Calculated properties

A slab cut parallel to the (100) plane of TiSi (titanium monosilicide) (approximately 13 Å thick) was studied in DFT-PBEsol, where its N(E) within ~0.2 eV of EF equals 0.531 states/eV per atom.

alpha-quartz germanium(IV) oxide (P3_121) was studied in PBE0@PBE, where its calculated VBM–CBM gap equals 5.81 eV. In the lab, GeO2 (P3121) shows a band gap of 6.6 eV (hexagonal, quartz type).

Within DFT-PBE, a Se-for-Sb substitution (site 3 of 5) in Ga4AlSb5 (Cm) (1 of 15 replaced) (remark: doubtful: it includes the strain energy of another functional's geometry) is found to have a substitution energy E_sub of -0.20 eV.

Sb4S3Te3 (C2/m) was studied in DFT (LDA), where its volume equals 27.0 Å^3/atom.

The (0001) surface of TaGe2 (P6222) (13.6 Å film) was studied in DFT-r2SCAN, where its N(E) within ~0.2 eV of EF equals 0.591 states/eV per atom.

MnFePtNi5 (Immm) was studied in DFT-PBEsol, where its a equals 5.065 angstrom, its b lattice parameter equals 5.067 angstrom and its unit-cell edge length c equals 7.130 angstrom.

A C-for-N substitution (site 1 of 2) in beta-trigermanium tetranitride (1 of 24 replaced) was studied in B3LYP (remark: doubtful), where its calculated largest spacing between adjacent energy levels near the Fermi level equals 2.730 eV.

Within DFT-r2SCAN, the (100) La2Ni2In surface (P4/mbm) (11.3 Å thick) is found to have a N(E) within ~0.2 eV of EF of 0.766 states/eV per atom.

Within DFT (LDA), the (110) ScGaAl2P4 surface (P4/mmm) (5.2 Å thick) is found to have a work function Φ of 5.03 eV.

Within rVV10, SnBiSbTe4 (R3m) is found to have an a of 4.475 angstrom, a unit-cell edge length c of 42.10 angstrom, a density of 6.549 g/cm3, an average nearest-neighbor distance of 3.143 angstrom and an average interlayer spacing of 14.03 angstrom.

A sheet of GeSb2Te4 (R3m) (2 layers) was studied in RPBE (remark: doubtful), where its valence band maximum below the vacuum level equals 4.87 eV.

Within DFT-PBEsol, Hf2S (dihafnium sulfide) (P6_3/mmc) is found to have a volume of 18.8 Å^3/atom.

Within EAM (force field), the (100) D022 zirconium trialuminide surface (4.0 Å thick) is found to have a surface energy per unit area of 1.09 J/m².

Within PBE+D3(BJ), Ge substituting for As (site 2 of 2) in Al4PAs3 (Pmm2) (1 in 12) (remark: doubtful: it includes the strain energy of another functional's geometry) is found to have a substitution energy E_sub of 1.89 eV.

Within AM05, an O-for-N substitution (site 1 of 2) in beta-trisilicon tetranitride (P6_3/m) (1 of 16 replaced) (remark: doubtful: it includes the strain energy of another functional's geometry) is found to have a substitution energy E_sub of 1.31 eV.

The (11-20) surface of ferroelectric LiTaO3 (R3c) (7.7 Å film) was studied in DFT-PBE, where its CBM depth below vacuum equals 3.85 eV.

Within PBE+D3(BJ), a 2D form of HfZrNbTe6 (Cm) (number of layers: 2) is found to have an average nearest-neighbor distance of 2.837 angstrom, a thickness between the outermost atoms of 10.32 angstrom and an average interlayer spacing of 6.595 angstrom.

SrLaI4 (C2/c) was studied in DFT-PBE, where its ΔEf equals -1.68 eV/atom.

As substituting for S (5-fold site) in Ba2CuHgS4 (P4/mmm) (1 in 16) was studied in DFT-PBEsol (remark: doubtful), where its N(E) within ~0.4 eV of EF equals 0.212 states/eV per atom.

Within DFT-PBEsol, the (100) TiNbO4 surface (Cmmm) (9.9 Å thick) is found to have a surface energy per unit area of 0.96 J/m².

The (11-20) surface of TiCrC2 (R-3m) (8.8 Å film) was studied in DFT-r2SCAN, where its N(E) within ~0.2 eV of EF equals 0.430 states/eV per atom.

Within DFT-r2SCAN, an Al-for-Si substitution (site 2 of 3) in TaSiC2 (P3m1) (1 of 12 replaced) is found to have an a of 3.225 angstrom, a unit-cell edge length c of 16.35 angstrom, an average of the 4 shortest interatomic distances from the doping site of 2.028 angstrom and a change in average atomic volume of 0.600 %.

Within optB88-vdW, a sheet of TiSSe (P63mc) (1 layer) is found to have a N(E) within ~0.2 eV of EF of 0.201 states/eV per atom.

A 2D form of PAsO4 (Pnma) (layer count 1) was studied in HSE06@PBE, where its valence band maximum below the vacuum level equals 10.07 eV.